Computed values

compound, symmetry, case, method, remark, result
orthorhombic TiVO4, "Pca2_1, orthorhombic", -, HSE06, "doubtful: the cells may differ in a second way, such as a distortion that only some of them made, so their differences needn't come from the stated change", lattice parameter a 5.062 Å; lattice parameter b 5.428 Å; cell parameter along the c axis 9.076 Å
monoclinic InHBr, "C2/m, monoclinic", "(010) surface, 13.1 Å film", HSE06, -, ionisation energy 5.78 eV
shandite Co3Sn2Se2, "R-3m, rhombohedral", "neutral vacancy on the Se sublattice, 28-atom cell", r2SCAN, -, mean outward displacement of first-shell atoms from the defect site -0.137 Å; maximum displacement of a host atom from its unrelaxed position 0.203 Å
VPt3, Pm-3m, "As substituting for V, 25% As", PBEsol, -, DOS within ~0.4 eV of EF 1.060 states/eV per atom; spin polarization around the Fermi energy 40.20 %; net spin magnetisation per cell 3.495 Bohr magnetons; largest atomic spin magnetic moment 1.118 Bohr magnetons
Mo2IrNiGe2, P-4m2, "(001) surface, 18.9 Å film", HSE06, -, net spin moment 0.33 μ_B/atom
Sr3CaS4, Cmmm, -, r2SCAN, -, V/N 26.6 Å3/atom
hexagonal Ba4Ta2O9, "P6_3/m, hexagonal", -, HSE06, -, E_form -3.06 eV atom⁻¹
tetragonal Rb5AgO2Te, "P4/mmm, tetragonal", "neutral vacancy on the Ag sublattice, 36-atom cell", r²SCAN+D3(BJ)-ATM, -, net spin magnetisation per cell 1 Bohr magnetons; largest atomic spin magnetic moment 0.535 Bohr magnetons
hexagonal La2RuIr3, "P6_3/mmc, hexagonal", "(10-10) surface, 14.1 Å film", BLYP, -, E_vac − EF 1.72 eV
monoclinic Y2ScAlN4, "C2/m, monoclinic", -, PBEsol, -, V/N 12.1 Å3/atom
Mg3Ru3Ga2B, P31m, "Mn substituting for Mg, 1 in 9", r2SCAN, -, substitutional energy -0.33 eV
monoclinic ordered InP0.25As0.75, "Pm, monoclinic", -, HSE06, -, calculated largest energy gap near the Fermi level 0.622 eV; calculated E_LUMO − E_HOMO 0.622 eV
tetragonal Mg2AuAg, "P4/mmm, tetragonal", "Cu substitutional on Mg, 1 in 16", r²SCAN+SOC, -, substitutional energy 0.92 eV
monoclinic Ni7PdAu6Al2, "C2, monoclinic", -, EAM (force field), -, transverse acoustic velocity vT in polycrystalline form 1.713 km s⁻¹; θD from the mean sound velocity 236.5 K
tetragonal Nb3Ge2, "P4/mbm, tetragonal", -, r2SCAN, -, V/N 16.7 Å3/atom
rutile SnO2, "P4_2/mnm, tetragonal", "Ru substitutional on Sn, 1 in 8", r2SCAN, -, substitutional energy 2.43 eV